Crystal & Symmetry & Functional & Volume [Å³/atom] \\
\hline
rhombohedral AlCrB2O6 & R-3 & PBE & 8.5 \\
orthorhombic HgPtCs2 & Cmcm & PBE & 39.2 \\
monoclinic ZnTlPO4 & P21 & r2SCAN & 15.0 \\
monoclinic Ti3Cr2Na3O10 & P2/m & r²SCAN+U & 11.2 \\